Computed values

Task: estimate the an estimate of the branch point (r²SCAN+rVV10) result for MgIn2F4 [P42/mbc].
Answer: height of the branch point above the valence-band top 0.35 eV

Q: What does an estimate of the branch point (r²SCAN) give for GaIn$_{4}$N$_{5}$ [No. 4]?
A: The height of the branch point above the valence-band top is 1.39 eV.

Task: estimate the an estimate of the branch point (r²SCAN) result for In$_{2}$Mg$_{3}$BiPbTlO$_{12}$ [No. 146].
Answer: height of the branch point above the valence-band top 2.85 eV

Q: What does an estimate of the branch point (r²SCAN) give for In3ClF2 [P213]?
A: The height of the branch point above the valence-band top is 0.18 eV.

Q: What does an estimate of the branch point (r²SCAN+rVV10) give for CdBa$_{2}$SiF$_{2}$ [No. 194]?
A: The height of the branch point above the valence-band top is -1.42 eV.